Calculations on the N_O–Si_Y complex in bixbyite Y2O3 (charge +4, C1 symmetry, local vibrational mode: the 5th highest of 6) with r²SCAN (remark: its lab check passed, but had no case like this) yield a harmonic vibrational frequency shift on substituting ³⁰Si for the defect's ²⁸Si of -1.9 cm⁻¹, an isotopic shift in harmonic frequency on replacing the defect's ¹⁴N with ¹⁵N of -11.0 cm⁻¹ and a ¹⁶O → ¹⁸O isotope shift of the harmonic frequency for an O atom 1.46 Å from the defect N atom of -11.8 cm⁻¹. With HSE06 on r2SCAN geometries, we obtain for an O atom (bonded to 3 In; 2.56 Å from the defect) at interstitial H (charge -1; as H on metal; nearest metals Zn at 1.7 Å, Zn at 1.7 Å, In at 3.2 Å, In at 3.2 Å and Zn at 3.5 Å) in In-Ga-Zn oxide (amorphous, 2:1:2 metal atomic ratio) (remark: such values missed their lab check; a learned potential made the glass; usually not the lowest form at this charge) a ¹⁷O NMR quadrupolar coupling parameter C_Q of 5.99 MHz. Calculations on an O vacancy defect near the polar-face SiO2/4H-SiC interface, model no. 3 (1.9 Å into the amorphous SiO2 from interface 1, the Si face, (0001), of 4H-SiC against SiO2, total charge 0, reaction: Si-Si + H2 → Si-H + H-Si) with HISS (remark: one path at one site in one model; the reactants have a lower arrangement; not checked against measurements) yield an initial-state energy relative to the isolated neutral site and gas-phase H2 of 0.10 eV. With r2SCAN on HSE06 geometries, we obtain for the Ca_Al–Si_Al complex in alpha-Al2O3 (charge +2, spin 1, about C1 symmetry, nucleus: Ca with 6 O at 2.07 to 2.35 Å, part of the defect, 4.13 Å from the atom with the most spin) a ⁴³Ca nuclear quadrupole coupling constant of 3.98 MHz and an integrated spin magnetization in the atom's Voronoi volume of 0.029 electrons. With optB86b-vdW on r2SCAN geometries, we obtain for Ta on Si's site in TiSi (Pnma) (remark: not checked against measurements) a Ta impurity formation energy, referenced to bulk Ta and bulk Si of 3.36 eV. Calculations on the Hf_Al–Ti_Al complex in AlN (charge +1, spin 1/2, about Cs symmetry, nucleus: Ti with 4 N at 1.94 to 2.08 Å, part of the defect and with the most spin) with HSE06 (remark: not checked against measurements) yield a ⁴⁷Ti quadrupolar coupling constant of -31.6 MHz and an EFG asymmetry parameter η of 0.23. With harmonic transition-state theory on RPBE//rev-vdW-DF2, we obtain for the reaction Al(CH3)2Cl* → Al(CH3)2* + Cl* on Al/Rh-terminated RhAl(110) precovered with 15.8 Al per nm² (1.01 nm² cell) (remark: the surface itself rearranges; may be too fast, as any rise to the separated fragments isn't counted) a log10 k_fwd (s⁻¹) at 200 °C of 11.2, a log10 k_fwd (s⁻¹) at 300 °C of 11.5, a log10 k_fwd (s⁻¹) at 400 °C of 11.8 and a base-10 logarithm of the reactive sticking coefficient at 300 °C of -2.3. Calculations on the reaction Ru(hfac)2(CO)2* → Ru(CF3C(O)CC(CF3)O)(hfac)(CO)2* + H* on Ru(0001) precovered with 0.6 hfac per nm² (1.59 nm² cell, hfac: hexafluoroacetylacetonate) with RPBE//rev-vdW-DF2 yield a ΔETS relative to the clean surface (gas-phase reference for both) of 0.41 eV. Calculations on (001)-oriented polar orthorhombic Hf0.5Zr0.5O2 (space group Pca2_1) between short-circuited titanium-terminated TiN(111) electrodes (8 cation planes thick, ordered alloy, rock-salt TiN strained to fit the film, abrupt single-domain model, polarization counted from cubic fluorite, polarized from bottom to top, with one added H atom between cation planes 3 and 4 from the bottom, one per 79 Å², neutral cell, planes counted from the interface that the polarization points away from) with r2SCAN+rVV10 (remark: not checked against measurements; the film became distorted at an interface) yield a layer-resolved density of states at EF for cation layer 1 of 0.24 per eV per cation, a layer-resolved density of states at EF for cation layer 2 of 0.019 per eV per cation, a layer-resolved density of states at EF for cation layer 3 of 0.0040 per eV per cation, a layer-resolved density of states at EF for cation layer 4 of 0.0018 per eV per cation, a layer-resolved density of states at EF for cation layer 5 of 0.0060 per eV per cation and a layer-resolved density of states at EF for cation layer 6 of 0.045 per eV per cation. With r2SCAN+rVV10//rev-vdW-DF2, we obtain for the reaction N2O* → N2* + O* on Rh(111) precovered with 1.9 acac per nm² (1.57 nm² cell, acac: acetylacetonate) (remark: the same calculation in rev-vdW-DF2 missed its lab check on clean surfaces' barriers; the slab's lower magnetic state isn't used) an activation barrier relative to the adsorbed reactant of 0.12 eV, a reverse activation energy relative to the separately adsorbed products of 2.78 eV and a transition-state energy referenced to the vapor-phase reactant of -0.70 eV. Calculations on the C_Si–Ti_Si complex in β-Si3N4 (P6_3/m) (net magnetization 1 μB (q = +1), 0 μB (q = 0), metastable geometry for q = +1) with HSE06 + one-dimensional multiphonon theory (remark: from an extrapolated curve; such values missed their lab check badly, and real capture can be far faster) yield a direct MPE hole capture cross section at 300 K (initial charge 0) of 3.2e-16 cm², a direct MPE hole capture cross section at 150 K (initial charge 0) of 2.1e-16 cm², a direct MPE hole capture cross section at 450 K (initial charge 0) of 5.2e-16 cm², a hole capture coefficient Cp at 300 K by direct multiphonon capture, initial charge state 0 of 3.7e-09 cm³/s and an apparent activation energy Eσ for hole capture at charge 0, from the cross-section near 300 K of 0.03 eV. With r²SCAN, we obtain for a Ga atom (bonded to 4 O; 3.69 Å from the defect) at an O vacancy (charge +2; the missing O was bonded to 1 Ga and 2 Zn; nearest metals Zn at 2.5 Å, Zn at 2.5 Å, Ga at 2.8 Å, Ga at 3.1 Å and Ga at 3.4 Å) in amorphous Ga-Zn oxide (Ga:Zn = 1:1) (remark: such values missed their lab check; a learned potential made the glass; includes a lasting rearrangement of the glass) a NQCC C_Q for Ga-71 of -11.2 MHz and an EFG asymmetry parameter η of 0.33. With r2SCAN+rVV10, we obtain for a surface Ge atom (bonded to Cl and 2 Ge, and to O of the adsorbate; 1.0 Å below the adsorbate-free surface's top heavy atom) beside reacted RuO4 (inserted into a surface bond) on Cl-terminated Ge(100)-(2×1) (one Cl per dimer atom) (θ = 0.78 nm⁻²) (remark: other products may be lower) a length of the Ge–Cl bond of 2.15 Å, a minimum Ge–Ge bond length of 2.45 Å, an upper end of the Ge–Ge bond-length range of 2.71 Å and a r(Ge_surf–O_ads) of 1.81 Å. With HSE06 on r2SCAN geometries, we obtain for an O atom (bonded to 4 In; 2.76 Å from the defect) at an O vacancy holding two H (charge +2; as one H on metal and a hydroxyl; the missing O was bonded to 3 In and 1 Zn; nearest metals Zn at 1.8 Å, In at 2.2 Å, In at 2.3 Å, In at 2.8 Å and In at 3.0 Å) in In-Zn-O in the amorphous phase (In:Zn at. ratio 1:1) (remark: such values missed their lab check; a learned potential made the glass) a ¹⁷O NMR quadrupolar coupling parameter C_Q of -2.25 MHz. With harmonic transition-state theory on RPBE//rev-vdW-DF2, we obtain for the reaction CH4* → CH3* + H* on Si-terminated PtSi(011) (axes b < a < c) precovered with 3.8 CH3 per nm² (A = 1.58 nm²) a log10 k_fwd (s⁻¹) at 200 °C of -5.8, a log10 k_fwd (s⁻¹) at 300 °C of -3.1, a log10 k_fwd (s⁻¹) at 400 °C of -1.1, a log10(k_rev/s⁻¹) at 300 °C, per site at unit coverages of -7.9 and a decadic logarithm of the reactive sticking coefficient at 300 °C in the absence of blocking by the layer of -16.5. Calculations on the reaction 2 Al(CH3CH(CH2)CH3)3(g) + 1/2 [Cu(iPr-amd)]2(g) → CuAl(s) + Al(CH3CH(CH2)CH3)2(iPr-amd)(g) + 4 CH3C(CH2)CH3(g) + 2 H2(g) (iPr-amd: N,N'-diisopropylacetamidinate) with rev-vdW-DF2 (remark: this method missed its lab check, putting depositions too far uphill) yield an electronic contribution to the reaction energy of 0.24 eV, a free energy change of the reaction at 200 °C, 1 bar of each gas of -3.43 eV, a free energy change of the reaction at 300 °C, 1 bar of each gas of -4.08 eV and a free energy change of the reaction at 400 °C, 1 bar of each gas of -4.73 eV. With transition-state theory on HSE06//r2SCAN+rVV10 with r2SCAN+rVV10's prefactor, we obtain for a single Ga atom adsorbed on 4H-SiC(0001) whose top-layer Si atoms each carry one H (remark: the same calculation in r2SCAN+rVV10 missed its lab check on barriers; only a scale, as the barrier is under 3 kT) a jump rate per path along the easiest diffusion direction at 25 °C of 6.8e+11 s⁻¹, a jump rate per path along the easiest diffusion direction at 100 °C of 7.5e+11 s⁻¹, a jump rate per path along the easiest diffusion direction at 250 °C of 8.5e+11 s⁻¹ and a jump rate per path along the easiest diffusion direction at 400 °C of 9e+11 s⁻¹. Calculations on N on O's site next to a vacancy of Mg in MgO (Fm-3m) (charge 0, spin 1/2, about Cs symmetry, nucleus: N with 1 O at 1.42 Å and 3 Mg at 2.10 to 2.21 Å, part of the defect and with the most spin) with HSE06 (remark: this charge is never the stable one) yield a ¹⁴N isotropic hyperfine coupling constant of 32.4 MHz, a nitrogen-14 anisotropic hyperfine parameter (A∥ − a)/2 of 35.4 MHz, a ¹⁴N quadrupole coupling constant e²qQ/h of -8.14 MHz, an EFG asymmetry parameter η of 0.46, an integrated spin magnetization in the atom's Voronoi volume of 0.698 electrons and an integrated s spin density inside the atomic PAW sphere of 0.020 electrons. With PBEsol on rescaled r2SCAN geometries, we obtain for Br at a vacancy trap on the N sublattice of TiAlN2 (I4_1/amd) (Br surrounded by 3 Al, 3 Ti and 10 N) (remark: not checked against measurements; the small cell strains the interstitial, raising its energy) a binding energy of interstitial bromine to the vacancy excluding ZPE (positive for attraction) of 5.87 eV and an Eb(Br–vacancy) for interstitial Br (positive = bound, incl. r²SCAN ZPE) of 5.87 eV. Calculations on an O atom (bonded to 3 In and 1 Zn; 2.82 Å from the defect) at interstitial H (charge -1; as H on metal; nearest metals In at 1.8 Å, Zn at 2.4 Å, Zn at 2.5 Å, In at 2.8 Å and Zn at 3.0 Å) in In-Ga-Zn oxide (amorphous, 2:1:3 metal atomic ratio) with LAK on r2SCAN geometries (remark: such values missed their lab check; a learned potential made the glass; usually not the lowest form at this charge) yield a ¹⁷O NMR quadrupolar coupling parameter C_Q of 1.95 MHz. Calculations on the Y_Hf–H_i complex in ordered Hf0.5Zr0.5O2 (Pc) (polar orthorhombic phase, Hf and Zr in alternate (001) planes, charge +1, spin 1/2, about C1 symmetry, nucleus: Zr with 7 O at 2.09 to 2.27 Å, 2.11 Å from the atom with the most spin) with HSE06 (remark: the isotropic part is numerically unsure by about 3 MHz; the isotropic part lacks core polarization) yield a ⁹¹Zr isotropic hyperfine coupling constant of 10.8 MHz. Calculations on AlN with 6.25% cation-site Si doping compensated by 2.08% cation-site vacancies in the layered-hexagonal (h-BN-type) phase, layers held planar (in-plane lattice fixed to that of wurtzite (0001) at +1% biaxial strain, one Al44Si3N48 special quasirandom structure) with LDA (remark: not checked against measurements) yield an energy relative to the wurtzite film of 305.6 meV per formula unit. Calculations on a Zn atom (bonded to 4 O at 1.87 to 2.19 Å) in amorphous In-Zn oxide (In:Zn = 2:1) (defect-free, quenched sample 3) with r²SCAN (remark: such values missed their lab check; a learned potential made the glass) yield a zinc-67 quadrupolar coupling C_Q of 34.9 MHz and an EFG asymmetry parameter η of 0.63. With r²SCAN, we obtain for a regular Si-O bond near the interface of SiO2 on the polar faces of GaN (1.3 Å into the amorphous SiO2 from interface 1, the Ga face, (0001), of GaN against SiO2, total charge 0, reaction: among the atoms of Si-O + HCl, a step that breaks O-H and forms O-H) (remark: one path at one site in one model; a more direct path may be much lower; not checked against measurements) a saddle-point energy relative to the neutral site and HCl at infinite separation of -0.19 eV.